Formula & Symmetry & Functional & Remark & Result \\
\hline
BeSiSb2 & Aem2 & r2SCAN meta-GGA & - & volume 24.7 Å³/atom \\
triclinic C$_{10}$H$_8$Br$_2$Cl$_2$N$_2$Pt & P$\bar{1}$, No. 2 & rVV10 & doubtful & hole mass (harmonic mean over directions) 2.785 m_e \\